First-principles data

Ti (space group P63/mmc), Sb on Ti's site at the top of the slip by 1/3[-12-10] on (10-10) / DFT (r2SCAN) (remark: this method probably overstates the magnetism) / μ(Sb) at the nearest site to the fault plane 0.03 Bohr magnetons / magnetic moment of Sb far from the fault 0.00 Bohr magnetons